NbNaKCl₂Br₄ [#8], SL with (m, n) = (1, 1)
functional: r²SCAN
volume per atom: 29 Å³ per atom

MoCrB [#125], SL with (m, n) = (2, 2)
functional: HSE
calculated energy gap: 0.0 eV